First-principles data

HSE06+D3 gives AlInSe5 (space group Cc) an In–neighbour distance averaged over the 4 closest atoms of 2.609 angstrom and an Al–neighbour distance averaged over the 4 closest atoms of 2.435 angstrom.
r2SCAN gives Cu₂InGa₃Te₈ (space group F222) an In–neighbour distance averaged over the 4 closest atoms of 2.775 angstrom.